Computed values

When a complex of a Si vacancy and a F interstitial (V_Si–F_i) in Si (charge 0, spin 1/2, about Cs symmetry, nucleus: F with 1 Si at 1.64 Å, part of the defect, 2.88 Å from the atom with the most spin) is calculated with DD-PBE0 on HSE06 geometries, the a_iso(¹⁹F) is 115 MHz, the anisotropic ¹⁹F hyperfine constant b (A∥ = a + 2b) is 15.6 MHz and the site spin magnetisation (Voronoi-cell integration) is 0.037 electrons.